Sn(NMe2)4 adsorbed on TiN(111), with a full layer of NH in the places of the next N, coverage 1.08 per nm², intact by vdW-DF2 (remark: not checked against measurements; an idealized termination) => adsorption energy (negative if bound) -0.80 eV
cubic ScPt2In (Fm-3m), r2SCAN structure by HSE06 + Boltzmann transport with a constant relaxation time (remark: the same calculation in r2SCAN missed its lab check on Hall coefficients for a constant mean free path; the lattice has imaginary phonons at 295 K in one or more functionals) => ordinary weak-field Hall coefficient at 295 K (negative if electron-like) 0.534 ×10⁻¹⁰ m³/C
reaction Ru(C2H5)Cp(CO)2* → RuCp(CO)2* + C2H5* on Ru(0001) by harmonic transition-state theory on optB88-vdW//rev-vdW-DF2 (remark: the same calculation in rev-vdW-DF2 missed its lab check on barriers) => log10 of the forward rate constant in s⁻¹ (200 °C) 8.8, log10 of the forward rate constant in s⁻¹ (300 °C) 9.6, log10 of the forward rate constant in s⁻¹ (400 °C) 10.1, log10 of the backward rate constant in s⁻¹ (300 °C, per site at unit coverages) -0.6, log10 of the reaction probability per collision from the gas (300 °C) 0.0
Si(100)-(2×1):H (one H per dimer atom), reaction Si-H* + SiH3(NSi2H6) → Si-NSi2H6* + SiH4 (ligand's swap with surface hydrogen), 1.18 nm² cell by r2SCAN+rVV10 (remark: its k-points omit Γ, so the gap may be too wide) => calculated gap of the thin slab with its surface states (before the step) 1.69 eV, calculated gap of the thin slab with its surface states (after the step, with any gaseous product gone) 1.65 eV
gas-phase dissociative ionization e⁻ + tBu-dad → (CH3)3CNCHCHN⁺ (as loosely held pieces) + tBu + 2 e⁻, parent molecule: 1,4-di-tert-butyl-1,4-diazabutadiene by PBE0-D3(BJ)//ωB97X-D3(BJ) => thermochemical threshold energy at 0 K 9.26 eV
amorphous Al2O3 with 7.2 OH/nm², reaction WF6 → WF5* + F*, 1.11 nm² cell by r2SCAN+rVV10 (remark: one patch of a glass that a learned potential made; other bonds change too; the saddle may be that of another motion; the slab has a lower form) => Bader charge of the reacting Al atom at the transition state 2.62 e, Bader charge of the reacting O atom at the transition state -1.15 e, Bader charge of the reacting W atom at the transition state 3.40 e, Bader charge of the reacting F atom at the transition state -0.87 e
gas-phase dissociative ionization e⁻ + InH2(OMe) → InH2 + OCH3⁺ (rearranged) + 2 e⁻ by PBE0-D3(BJ)//ωB97X-D3(BJ) (remark: not checked against measurements) => thermochemical threshold energy at 0 K 10.49 eV
gas-phase reaction W(OiPr)5 → WH(OiPr)4 + Me2CO by PBE0-D3(BJ) => magnitude of the transition state's imaginary frequency 136 cm-1, C-H distance in the transition state (breaking bond) 2.067 Å, W-O distance in the transition state (breaking bond) 2.255 Å, W-H distance in the transition state (forming bond) 1.773 Å
OH- and NH-terminated β-Si3N4(0001) (6.0 OH/nm², 6.0 NH/nm²), reaction O-H* + Ru(cymene)(chd) → O-Ru(cymene)(chd·H)* (Ru(cymene)(chd) = (1,3-cyclohexadiene)(p-cymene)ruthenium), 1.50 nm² cell by rev-vdW-DF2//r2SCAN+rVV10 (remark: r2SCAN+rVV10 missed its lab check on barriers; a lower path may exist; the slab has a lower form) => activation barrier (from the adsorbed state) 1.42 eV, transition-state energy (relative to the separated reactants) 0.71 eV
single gas-phase pair of neutral Zn and Sb atoms, lowest electronic state found, relative to the separate atoms by scalar-relativistic r2SCAN (remark: not checked against measurements) => interaction energy (2.2 Å apart) 0.373 eV, interaction energy (2.4 Å apart) -0.130 eV, interaction energy (2.6 Å apart) -0.363 eV
Co(CO)3(NO) on Si-terminated CoSi2(111) with 2.7 Co atoms per nm² preadsorbed, 1.12 nm² cell by rev-vdW-DF2 (remark: this method missed its lab check on clean surfaces; an adsorbed state may be short-lived; it may split as it lands) => adsorption energy (negative if bound) -2.02 eV
HfO2(-111) (monoclinic, hydroxylated, terminal OH 2.3/nm², bridging OH 2.3/nm²), HfCl4 adsorbed, 1.31 nm² cell by r2SCAN+rVV10 => change in the cell's dipole moment on adsorption (positive if its positive end points outward) -0.54 e Å, zero-point correction to the adsorption energy 0.03 eV, harmonic entropy of adsorption (250 °C, 1 bar) -188 J/(mol K)